Task: estimate the RPBE ΔSCF on r2SCAN+rVV10 geometries result for a C atom (bonded to H and 2 C; one of 4 alike) of intact adsorbed benzotriazole on bare, unpassivated NiSi(010) (space group No. 62, Pnma setting, b shortest) (adsorbate coverage of 0.89 per nm²) (remark: its lab check passed, but had no case like this; the thin slab distorts; the surface is metastable, as it has a lower form).
Answer: core-level C 1s binding energy (from the Fermi level, calibrated to one measured line) 284.48 eV

Q: What does r2SCAN ΔSCF on r2SCAN+rVV10 geometries give for a C atom (bonded to H, 2 C and Hf; one of 5 alike) of intact adsorbed HfCp(NMe2)3 on SiO2 (amorphous, dried, strained and exposed Si, free OH: 1.4/nm²) (adsorbate coverage of 0.69 per nm²) (remark: its lab check passed, but had no case like this; one small patch, and a learned potential made the glass; the surface is metastable, as it has a lower form; partly dissociated, with a bond stretched by over 18%)?
A: The core-level C 1s binding energy (from the vacuum level of the adsorbate-free surface, calibrated to one measured line) is 290.98 eV.

Q: What does r2SCAN ΔSCF on r2SCAN+rVV10 geometries give for a C atom (in CO; bonded to O, and to 3 Co of the surface) of the adsorbed product of the step Ru(dmbd)(CO)3 → Ru(dmbd)(CO)2* + CO* (dmbd = 2,3-dimethylbutadiene) on pristine cobalt (0001) substrate (adsorbate coverage of 1.19 per nm²) (remark: its lab check passed, but had no case like this; the product may have lower forms)?
A: The core-level C 1s binding energy (from the Fermi level, calibrated to one measured line) is 285.19 eV.

Task: estimate the HSE06 ΔSCF on r2SCAN+rVV10 geometries result for a C atom (bonded to 2 H, N and C) of gaseous (3-aminopropyl)triethoxysilane (APTES) (isolated, in vacuum).
Answer: core-level C 1s binding energy (from the vacuum level, calibrated to one measured line) 290.97 eV and core-level C 1s binding-energy shift (relative to C bonded to 4 H in gaseous CH4) 0.13 eV

Task: estimate the RPBE ΔSCF on r2SCAN+rVV10 geometries result for a C atom (bonded to H and 2 C, and to Ru of the surface; one of 6 alike) of intact adsorbed benzene on O(2×2)/Ru(0001) surface with hcp-site O at 1/4 ML coverage (adsorbate coverage of 0.99 per nm²) (remark: its lab check passed, but had no case like this).
Answer: core-level C 1s binding energy (from the Fermi level, calibrated to one measured line) 284.16 eV

Task: estimate the r2SCAN ΔSCF on r2SCAN+rVV10 geometries result for a C atom (bonded to 3 H and In; C-In 2.18 Å) of intact adsorbed (3-dimethylaminopropyl)dimethylindium on bare, unpassivated amorphous InGaZnO4 (adsorbate coverage of 0.86 per nm²) (remark: its lab check passed, but had no case like this; one small patch, and a learned potential made the glass; partly dissociated, with a bond stretched by over 18%; at best metastable, as a reacted form is lower).
Answer: core-level C 1s binding energy (from the vacuum level of the adsorbate-free surface, calibrated to one measured line) 290.27 eV

Task: estimate the HSE06 ΔSCF on r2SCAN+rVV10 geometries result for a C atom (bonded to 3 H and S) of gaseous methanesulfonic acid (MeSO3H) (isolated, in vacuum).
Answer: core-level C 1s binding energy (from the vacuum level, calibrated to one measured line) 292.21 eV and core-level C 1s binding-energy shift (relative to C bonded to 4 H in gaseous CH4) 1.37 eV

Task: estimate the HSE06 ΔSCF on r2SCAN+rVV10 geometries result for a C atom (in C9H24HfN3; bonded to 3 H and N; C-N 1.46 Å) of the adsorbed product of the step Hf(NEtMe)4 → Hf(NEtMe)3* + NEtMe* on clean monoclinic HfO2(-111) slab (adsorbate coverage of 0.76 per nm²) (remark: its lab check passed, but had no case like this; the product may have lower forms).
Answer: core-level C 1s binding energy (from the vacuum level of the adsorbate-free surface, calibrated to one measured line) 290.46 eV

Task: estimate the PBEsol ΔSCF on r2SCAN+rVV10 geometries result for a C atom (in C5H9O2; bonded to 3 H and C; one of 2 alike) of reacted acetylacetone (enol) (turned into C5H9O2 (with H from the slab, on Si)) on Si0.5Ge0.5(100)-(2×1) with the dangling bond of every dimer atom saturated by one H (adsorbate coverage of 0.82 per nm²) (remark: one random arrangement of the alloy; other products may be lower).
Answer: core-level C 1s binding energy (from the vacuum level of the adsorbate-free surface, calibrated to one measured line) 289.22 eV

Q: What does r2SCAN ΔSCF on r2SCAN+rVV10 geometries give for a C atom (bonded to 3 H and C; one of 3 alike) of intact adsorbed GaEt3 on hydroxylated α-Al2O3(0001), with 15.3 bridging OH per nm² (coverage 0.73 per nm²) (remark: its lab check passed, but had no case like this)?
A: The core-level C 1s binding energy (from the vacuum level of the adsorbate-free surface, calibrated to one measured line) is 288.85 eV.

Q: What does r2SCAN ΔSCF on r2SCAN+rVV10 geometries give for a C atom (in C2H6ClSi; bonded to 3 H and Si; one of 2 alike) of reacted SiMe2Cl2 (split into C2H6ClSi (on Rh) and Cl (on Rh)) on pristine rhodium (111) substrate (adsorbate coverage of 1.01 per nm²) (remark: its lab check passed, but had no case like this; other products may be lower)?
A: The core-level C 1s binding energy (from the Fermi level, calibrated to one measured line) is 283.55 eV.

Task: estimate the PBEsol ΔSCF on r2SCAN+rVV10 geometries result for a C atom (in C3H7Si; bonded to 2 H and 2 C) of reacted Si(nPr)Cl3 (split into C3H7Si (on W) and 3 × Cl (on W)) on bare W(110) (coverage 0.88 per nm²) (remark: its lab check passed, but had no case like this; other products may be lower; a charge-transfer final state, so the main line may lie higher).
Answer: core-level C 1s binding energy (from the Fermi level, calibrated to one measured line) 284.86 eV

Task: estimate the PBEsol ΔSCF on r2SCAN+rVV10 geometries result for a C atom (bonded to 3 F and C; C-F 1.34 to 1.35 Å, C-C 1.53 Å) of intact adsorbed hexafluoroacetylacetone (enol) on pristine iridium (111) substrate (adsorbate coverage of 0.98 per nm²) (remark: its lab check passed, but had no case like this).
Answer: core-level C 1s binding energy (from the Fermi level, calibrated to one measured line) 290.77 eV

Task: estimate the RPBE ΔSCF on r2SCAN+rVV10 geometries result for a C atom (in C2H6Ga; bonded to 3 H and Ga, and to Mo of the surface) of the adsorbed product of the step GaMe3 → GaMe2* + Me* on pristine molybdenum (110) substrate (adsorbate coverage of 0.89 per nm²) (remark: its lab check passed, but had no case like this; the product may have lower forms).
Answer: core-level C 1s binding energy (from the Fermi level, calibrated to one measured line) 283.50 eV

Q: What does PBEsol ΔSCF on r2SCAN+rVV10 geometries give for a C atom (in C4F4; bonded to 2 F and C) of reacted hexafluorobutadiene (split into 2 × F (on Al) and C4F4 (on Al and Ni)) on clean NiAl(110) slab (adsorbate coverage of 1.08 per nm²) (remark: its lab check passed, but had no case like this; other products may be lower)?
A: The core-level C 1s binding energy (from the Fermi level, calibrated to one measured line) is 287.96 eV.

Task: estimate the PBEsol ΔSCF on r2SCAN+rVV10 geometries result for a C atom (in C3H9Si; bonded to 3 H and Si; one of 3 alike) of reacted SiHMe3 (split into C3H9Si (on O) and H (on Zr)) on clean monoclinic ZrO2(-111) slab (adsorbate coverage of 0.75 per nm²) (remark: its lab check passed, but had no case like this; other products may be lower).
Answer: core-level C 1s binding energy (from the vacuum level of the adsorbate-free surface, calibrated to one measured line) 289.24 eV

Task: estimate the HSE06 ΔSCF on r2SCAN+rVV10 geometries result for a C atom (bonded to H, O and 2 C; one of 4 alike) of gaseous tetraisopropoxozirconium (Zr(OiPr)4) (isolated molecule) (remark: its lab check passed, but lacked some of these elements).
Answer: core-level C 1s binding energy (from the vacuum level, calibrated to one measured line) 291.79 eV and core-level C 1s binding-energy shift (relative to C bonded to 4 H in gaseous CH4) 0.95 eV

Task: estimate the PBEsol ΔSCF on r2SCAN+rVV10 geometries result for a C atom (in C3H9Si; bonded to 3 H and Si; one of 3 alike) of the adsorbed product of the step O-H* + SiMe3(NMe2) → O-SiMe3* + HNMe2 on hydroxylated MgO(111), with 13.1 bridging OH per nm² (coverage 1.09 per nm²) (remark: its lab check passed, but had no case like this; the product may have lower forms).
Answer: core-level C 1s binding energy (from the vacuum level of the adsorbate-free surface, calibrated to one measured line) 287.97 eV

Q: What does PBEsol ΔSCF on r2SCAN+rVV10 geometries give for a C atom (in C9H24HfN3; bonded to 3 H and C; C-C 1.52 Å) of the adsorbed product of the step Hf(NEtMe)4 → Hf(NEtMe)3* + NEtMe* on bare Ge(100), with buckled dimers (p(2×2)) (coverage 0.78 per nm²) (remark: its lab check passed, but had no case like this; the product may have lower forms)?
A: The core-level C 1s binding energy (from the vacuum level of the adsorbate-free surface, calibrated to one measured line) is 290.37 eV.

Task: estimate the RPBE ΔSCF on r2SCAN+rVV10 geometries result for a C atom (bonded to N and 3 C; one of 2 alike) of gaseous bis(tert-butylimido)bis(dimethylamido)molybdenum (Mo(NtBu)2(NMe2)2) (isolated, in vacuum) (remark: its lab check passed, but lacked some of these elements).
Answer: core-level C 1s binding energy (from the vacuum level, calibrated to one measured line) 290.92 eV and core-level C 1s binding-energy shift (relative to C bonded to 4 H in gaseous CH4) 0.08 eV

Task: estimate the r2SCAN ΔSCF on r2SCAN+rVV10 geometries result for a C atom (bonded to 2 H and 2 C) of intact adsorbed EtCOOH on adsorbate-free CoSi2(111) cut to expose an intact Si-Co-Si sandwich layer (adsorbate coverage of 0.91 per nm²) (remark: its lab check passed, but had no case like this; at best metastable, as a reacted form is lower; the hole is probably overscreened in this small cell; a charge-transfer final state, so the main line may lie higher).
Answer: core-level C 1s binding energy (from the Fermi level, calibrated to one measured line) 286.13 eV

Q: What does PBEsol ΔSCF on r2SCAN+rVV10 geometries give for a C atom (bonded to H and 2 C; one of 3 alike) of intact adsorbed benzaldehyde on clean TiN(100) slab (adsorbate coverage of 0.86 per nm²) (remark: its lab check passed, but had no case like this)?
A: The core-level C 1s binding energy (from the Fermi level, calibrated to one measured line) is 284.69 eV.

Q: What does r2SCAN ΔSCF on r2SCAN+rVV10 geometries give for a C atom (in C5H8O2; bonded to O and 2 C, and to Si of the surface) of reacted acetylacetone (enol) (inserted into a surface Si-Si bond) on silicon (100) surface (2×1) whose dimers each carry one hydrogen atom and one OH group, with all the groups on the same side of the row (adsorbate coverage of 0.85 per nm²) (remark: other products may be lower)?
A: The core-level C 1s binding energy (from the vacuum level of the adsorbate-free surface, calibrated to one measured line) is 290.60 eV.

Task: estimate the HSE06 ΔSCF on r2SCAN+rVV10 geometries result for a C atom (bonded to 3 H and C) of intact adsorbed acetic acid on (0001) face of wurtzite-structure ZnO after hydroxylation, carrying 5.6 OH bridges per nm² (adsorbate coverage of 0.92 per nm²) (remark: the slab has an unscreened polarization field; the slab's own field lowers the top's lines by roughly 0.2 eV against the substrate's; at best metastable, as a reacted form is lower; a bond of the surface opens).
Answer: core-level C 1s binding energy (from the vacuum level of the adsorbate-free surface, calibrated to one measured line) 288.03 eV